Simulation summary

## Cu4RhTa (F-43m), Ir incorporated on the Rh sublattice (IrRh), 1/4 substitution
r2SCAN results
electronic density of states near the Fermi level (within about 0.4 eV): 0.370 states/eV per atom

## Nb2S8TaW (Pmm2)
optB88-vdW results
electronic density of states near the Fermi level (within about 0.4 eV): 0.550 states/eV per atom